| Crystal | Symmetry | Theory | Vibrational free energy (50 K) [meV/atom] | Vibrational free energy (100 K) [meV/atom] | Vibrational free energy (200 K) [meV/atom] | Vibrational free energy (298 K) [meV/atom] | Vibrational free energy (600 K) [meV/atom] | Vibrational free energy (1000 K) [meV/atom] |
|---|---|---|---|---|---|---|---|---|
| LaTaO4 | P2/c | r2SCAN | 63 | 61 | 51 | 33 | -59 | -236 |
| BiSb7Te12 | C2/m | r2SCAN+rVV10 | 14 | 5 | -28 | -73 | -256 | -560 |
| HgZnS2 | Cm | r2SCAN | 31 | 25 | 2 | -31 | -176 | -427 |
| Ag2HgSiSe3S | Cm | r2SCAN+rVV10 | 27 | 19 | -10 | -49 | -212 | -487 |
| rock-salt RbH | - | r2SCAN+rVV10 | 59 | 53 | 32 | 4 | -118 | -336 |
| Ba2YAlS5 | Cmc2_1 | r2SCAN+rVV10 | 36 | 32 | 15 | -13 | -141 | -368 |
| C4H3AgN2O | P2_1/c | r2SCAN+rVV10 | 178 | 176 | 169 | 157 | 98 | -19 |
| BaNbO2N | P4mm | r2SCAN | 59 | 57 | 46 | 26 | -72 | -258 |
| CsRbWS4 | P2_1/m | r2SCAN+rVV10 | 31 | 24 | -3 | -39 | -193 | -456 |
| Sr2CuF6 | Cmce | r2SCAN | 43 | 41 | 27 | 3 | -111 | -319 |
| CsHg2Br5 | P21/m | r2SCAN+rVV10 | 12 | -1 | -40 | -92 | -294 | -623 |
| PdBr2 | C2/c | r2SCAN+rVV10 | 23 | 16 | -10 | -48 | -209 | -481 |
| CuAlTeSe | Cc | r2SCAN | 31 | 26 | 5 | -26 | -166 | -410 |
| Ba5Ho8Mn4O21 | I4/m | r2SCAN+U | 50 | 47 | 34 | 13 | -94 | -292 |
| La2MnN3 | Immm | r2SCAN | 51 | 49 | 37 | 16 | -86 | -279 |
| Sr7H12Cl2 | P-6 | r2SCAN | 98 | 95 | 85 | 69 | -10 | -164 |
| Sr2FePdO6 | R-3 | r2SCAN+U | 53 | 51 | 39 | 19 | -82 | -273 |
| AuGaO2 | P6_3/mmc | r2SCAN | 59 | 57 | 45 | 26 | -72 | -257 |
| KTlHgSnTe4 | I222 | r2SCAN+rVV10 | 13 | 3 | -33 | -81 | -273 | -587 |
| Fe(NH3)2C2O4 | C2/c | r2SCAN+U+rVV10 | 192 | 190 | 183 | 171 | 110 | -11 |
| Ba3Sc2TeO9 | P6_3mc | r2SCAN | 57 | 55 | 42 | 22 | -79 | -270 |
| BaAu2O4 | I41/a | r2SCAN | 58 | 55 | 41 | 20 | -84 | -277 |
| Cs2GaSb2 | Pnma | r2SCAN+rVV10 | 14 | 3 | -33 | -81 | -273 | -587 |
| Ba2Y(CO3)2F3 | Pbcn | r2SCAN | 82 | 80 | 68 | 49 | -43 | -217 |